Simulation summary

When Ru₃Si [P4/mmm] is calculated with derived from r²SCAN, and from the RPA on the lowest face (on RPBE's orbitals, with r²SCAN's relaxation), the shear modulus × atomic spacing / surface energy (RPA) is 17.2. When ZnZrN₂ [Pna2₁] is calculated with r²SCAN+U, scaled to measurement (remark: relaxed in a mixed state, so perhaps too high), the Mn²⁺ emission energy (r2SCAN+U) is 2.15 eV. We ran DFT (r2SCAN) on a neutral N vacancy in Hf4SiN3 [P63/mmc] (N-rich) and found that its defect formation enthalpy ΔHf is 3.1 eV. We ran DFT (r2SCAN) on Y₁₆Zr₁₅GeO₅₆ [R3̄m] and found that its total magnetic moment per atom is 0.0 μB per atom. We ran DFT (r2SCAN) on Co₃Ga₂Ge [Cmmm] and found that its ρ is 9.20 g/cc, its energy relative to competing phases is 56 meV/atom, its cohesive energy of the solid is 4.06 eV atom⁻¹ and its electronic density of states at the Fermi level N(EF) is 0.34 per eV per atom. When YSbOS₂ [P4/nmm] is calculated with rev-vdW-DF2, the calculated band-gap energy is 0.0 eV. When Er₃Au₄Al₄ [Immm] is calculated with DFT (r2SCAN) (remark: 4f moments left out), the total magnetic moment per atom is 0.0 μB per atom. We ran DFT (r2SCAN) on SmZnTl [P6₃/mmc] and found that its mean atomic volume is 24 Å3/atom. We ran DFT (r2SCAN) on the (20-23) surface of EuIn2 [P63/mmc] and found that its work function φ is 3.5 eV. When BeHfTe [Cmcm] is calculated with DFT (r2SCAN), the mean atomic volume is 21 Å3/atom. When neutral V_{O} in SrAlTaO₅ [C2/c] (O-rich limit) is calculated with DFT (r2SCAN), the defect formation enthalpy ΔHf is 6.7 eV. When CuInSnS₄ (1 1 0) [P4₃22] (slab: large) is calculated with the study of adsorption in HSE06+D4 (starting from r²SCAN+rVV10's structures), the ΔE_ads of H (HSE06-D4) is 0.22 eV. When neutral V_{Mo} in LiMoS₂ [P1̄] is calculated with r²SCAN+rVV10, the total magnetic moment change ΔM upon vacancy formation is 0.00 Bohr magnetons. When TaV₃C (2 1 2) [Pnma] is calculated with DFT (PBEsol), the E_surf is 3.2 J/m². When Pt_{Al} in Al₂CS [I4̄2d] is calculated with the study of a defect (r²SCAN, against HSE06's band edges), the ΔEf of the defect at midgap under optimal growth conditions for its formation is 3.83 eV. We ran derived from HSE06, and from the study of self-trapping (r²SCAN, with the carrier's self-interaction removed) on Ra₃Sb₂O₈ [R3̄m] and found that its calculated energy gap minus the level depth of the self-trapped hole polaron is 1.68 eV. We ran r²SCAN+rVV10 on PdIn₂₄As₇Se₄₈ [P1] and found that its bulk modulus is 28 GPa. When arsenopyrite-type RuSbTe is calculated with DFT (r2SCAN), the ρ is 8.70 g/cc, the energy relative to competing phases is 18 meV/atom and the cohesive energy of the solid is 4.06 eV atom⁻¹. Experimentally, it has a density of 8.87 g/cm³ (arsenopyrite type, 298 K, X-ray density). We ran r²SCAN+rVV10 on CaGa₂Te₄ (0 1 1) [Cccm] and found that its E_surf is 0.3 J/m². When LaMn₂GeN [Cmcm] is calculated with r²SCAN+rVV10, the formation energy is -0.9 eV atom⁻¹. When Ag₂Al₂Se₃S [C2] is calculated with DFT (r2SCAN), the formation energy is -0.8 eV atom⁻¹. When Co₃Al₃Si (101̄1) [R3̄m] is calculated with RPBE, the DFT (RPBE) adsorption energy for H* is -0.53 eV, the RPBE-calculated adsorption energy E_ads for CO is -1.62 eV and the E_ads(H) − E_ads(CO) (RPBE) is 1.09 eV. When inverse trirutile Cr₂WO₆ is calculated with DFT (r2SCAN) (remark: without LO-TO splitting), the highest Γ-point phonon frequency is 848 cm^-1. When AgHg3Cl8 [P-1] (bands: r2scan) is calculated with constrained RPA (on r²SCAN's bands without spin), the U_cRPA (frontier d bands) is 2.3 eV, the cRPA U/W ratio of the frontier d bands is 4.84 and the ion-to-ion electron-transfer cost over the orbitals' spread due to hopping is 5.09.